[r2SCAN] Ca3GaAs3 (Pnma): formation energy per atom = -1.20 eV per atom